Computed values

Sn$_{3}$Zr$_{10}$Sb$_{3}$ in No. 189; DFT (r2SCAN); nearest-neighbour spacing d(Zr–Zr) 2.88 Å; minimum Zr–Sn interatomic distance 2.90 Å; minimum Zr–Sb interatomic distance 2.91 Å
Ti$_{3}$CuS$_{6}$ in No. 148; DFT (r2SCAN); minimum Ti–S interatomic distance 2.41 Å; minimum Cu–S interatomic distance 2.46 Å
Pd2Pt6In in C2/m; DFT (r2SCAN); minimum Pd–In interatomic distance 2.76 Å; nearest-neighbour spacing d(Pt–Pt) 2.76 Å
BiK$_{2}$HCl$_{6}$ in No. 1; r2SCAN+rVV10; minimum H–Cl interatomic distance 1.46 Å; minimum Bi–Cl interatomic distance 2.54 Å; minimum K–Cl interatomic distance 3.06 Å
FeMnS$_{2}$ in No. 115; r2SCAN+rVV10; minimum Fe–S interatomic distance 2.35 Å; minimum Mn–S interatomic distance 2.35 Å
Ag$_{2}$PdN$_{4}$O$_{8}$ in No. 14; DFT (r2SCAN); minimum N–O interatomic distance 1.22 Å; minimum Pd–N interatomic distance 2.03 Å; minimum Ag–O interatomic distance 2.34 Å
PuHg$_{2}$Cl$_{8}$ in No. 2; r2SCAN+rVV10; minimum Hg–Cl interatomic distance 2.39 Å; minimum Pu–Cl interatomic distance 2.57 Å
GaRbO$_{2}$ in No. 122; DFT (r2SCAN); minimum Ga–O interatomic distance 1.85 Å; minimum Rb–O interatomic distance 2.86 Å
SrPtP2 in Cmcm; DFT (r2SCAN); nearest-neighbour spacing d(P–P) 2.21 Å; minimum Pt–P interatomic distance 2.40 Å; minimum Sr–P interatomic distance 3.08 Å
VTi$_{3}$Sr$_{4}$O$_{12}$ in No. 139; r2SCAN+U; minimum V–O interatomic distance 1.92 Å; minimum Ti–O interatomic distance 1.94 Å; minimum Sr–O interatomic distance 2.75 Å
Bi$_{2}$Au$_{9}$Sr in No. 166; DFT (r2SCAN); nearest-neighbour spacing d(Au–Au) 2.81 Å; minimum Au–Bi interatomic distance 3.25 Å; minimum Sr–Au interatomic distance 3.27 Å
Tl4PuCl7 in C2/m; r2SCAN+rVV10; minimum Pu–Cl interatomic distance 2.67 Å; minimum Tl–Cl interatomic distance 2.79 Å
TiAg$_{3}$F$_{7}$ in No. 160; DFT (r2SCAN); minimum Ti–F interatomic distance 1.92 Å; minimum Ag–F interatomic distance 2.37 Å
Pb$_{3}$TlS$_{4}$ in No. 47; r2SCAN+rVV10; minimum Pb–S interatomic distance 2.94 Å; minimum Tl–S interatomic distance 2.94 Å
Mg2HgCdS4 in I-42m; DFT (r2SCAN); minimum Mg–S interatomic distance 2.45 Å; minimum Cd–S interatomic distance 2.54 Å; minimum Hg–S interatomic distance 2.57 Å
SrIr2In2 in I4/mmm; DFT (r2SCAN); nearest-neighbour spacing d(Ir–Ir) 2.42 Å; minimum Ir–In interatomic distance 2.74 Å; minimum Sr–Ir interatomic distance 3.41 Å
RuFeV$_{6}$ in No. 200; DFT (r2SCAN); nearest-neighbour spacing d(V–V) 2.32 Å; minimum V–Fe interatomic distance 2.62 Å; minimum V–Ru interatomic distance 2.63 Å
CsBiHgCl6 in P312; r2SCAN+rVV10; minimum Hg–Cl interatomic distance 2.68 Å; minimum Bi–Cl interatomic distance 2.72 Å; minimum Cs–Cl interatomic distance 3.43 Å
Cs$_{4}$HBrCl$_{2}$ in No. 10; r2SCAN+rVV10; minimum Cs–H interatomic distance 3.36 Å; minimum Cs–Cl interatomic distance 3.40 Å; minimum Cs–Br interatomic distance 3.51 Å
Bi$_{2}$VTi$_{6}$ in No. 189; DFT (r2SCAN); minimum Ti–V interatomic distance 2.51 Å; minimum Ti–Bi interatomic distance 2.90 Å
Hg$_{3}$Na$_{2}$S$_{4}$ in No. 61; DFT (r2SCAN); minimum Hg–S interatomic distance 2.35 Å; minimum Na–S interatomic distance 2.86 Å
MnSnF6 in P312; r2SCAN+U; minimum Sn–F interatomic distance 1.98 Å; minimum Mn–F interatomic distance 2.12 Å
CdSrTl$_{2}$Cl$_{6}$ in No. 148; r2SCAN+rVV10; minimum Cd–Cl interatomic distance 2.61 Å; minimum Sr–Cl interatomic distance 2.85 Å; minimum Tl–Cl interatomic distance 3.18 Å
tetragonal B₄Co₄Sm in P4₂/n, no. 86; DFT (r2SCAN); nearest-neighbour spacing d(B–B) 1.78 Å; minimum Co–B interatomic distance 1.97 Å; minimum Sm–B interatomic distance 2.78 Å
LiFe4CrO8 in C2/m; r2SCAN+U; minimum Fe–O interatomic distance 1.86 Å; minimum Cr–O interatomic distance 1.98 Å; minimum Li–O interatomic distance 2.06 Å
Na2FeSnS4 in I-4; r2SCAN+rVV10; minimum Fe–S interatomic distance 2.30 Å; minimum Sn–S interatomic distance 2.42 Å; minimum Na–S interatomic distance 2.76 Å
Y2NiGe2 in C2/m; DFT (r2SCAN); minimum Ni–Ge interatomic distance 2.39 Å; minimum Y–Ge interatomic distance 2.93 Å
Cu3Cr(PO4)4 in Pm; r2SCAN+U; minimum P–O interatomic distance 1.50 Å; minimum Cu–O interatomic distance 1.83 Å; minimum Cr–O interatomic distance 1.89 Å
K$_{3}$TmP$_{2}$O$_{8}$ in No. 11; DFT (r2SCAN); minimum P–O interatomic distance 1.53 Å; minimum Tm–O interatomic distance 2.21 Å; minimum K–O interatomic distance 2.58 Å
PtGeSe in No. 198; DFT (r2SCAN); minimum Ge–Se interatomic distance 2.47 Å; minimum Pt–Ge interatomic distance 2.48 Å
Al$_{3}$Ta$_{2}$ in No. 12; DFT (r2SCAN); minimum Ta–Al interatomic distance 2.68 Å; nearest-neighbour spacing d(Al–Al) 2.79 Å
TlK$_{2}$SbCl$_{6}$ in No. 146; r2SCAN+rVV10; minimum Sb–Cl interatomic distance 2.60 Å; minimum K–Cl interatomic distance 3.09 Å; minimum Tl–Cl interatomic distance 3.11 Å